{"formula": "the aqueous cleavage of the Si-O bond of Si(OH)F2-OSiH3 (a cluster model of SiO2) by HO2⁻ (keeping its O-O bond)", "case": "3 further explicit waters, etchant at 1 mol/L, associative path", "xc": "ωB97M-V/SMD//B3LYP-D4", "remark": "this method missed its lab check", "ΔG_RC relative to isolated reactants (T = 25 °C) [kJ/mol]": -37.3, "Gibbs free energy change at 25 °C from the separated reactants to transition state 1 (Si-O bond-forming step) [kJ/mol]": 8.2, "ΔG(INT1, adduct) at 25 °C relative to separated reactants [kJ/mol]": -38.2, "ΔG(separated reactants → transition state 2) for forming the Si–O bond at 25 °C [kJ/mol]": -7.1, "ΔG(IM2) relative to isolated reactants (adduct, T = 25 °C) [kJ/mol]": -8.5, "TS3 Gibbs energy vs. free reactants (2 H transfers, 25 °C) [kJ/mol]": 32.0}
{"formula": "the aqueous cleavage of the Si-O bond of Si(OSiH3)F2-OSiH3 (a cluster model of SiO2) by HO2⁻ (keeping its O-O bond)", "case": "3 further explicit waters, etchant at 1 mol/L, associative path", "xc": "ωB97M-V/C-PCM//B3LYP-D4", "remark": "this method missed its lab check", "ΔG_RC relative to isolated reactants (T = 25 °C) [kJ/mol]": 23.5, "ΔG(INT1, adduct) at 25 °C relative to separated reactants [kJ/mol]": -35.4, "ΔG(separated reactants → transition state 2) for forming the Si–O bond at 25 °C [kJ/mol]": -13.0, "ΔG(IM2) relative to isolated reactants (adduct, T = 25 °C) [kJ/mol]": -15.1, "TS3 Gibbs energy vs. free reactants (3 H transfers, 25 °C) [kJ/mol]": 27.8, "relative free energy ΔG of the adduct INT3 at 25 °C with the separated reactants as reference [kJ/mol]": 0.4}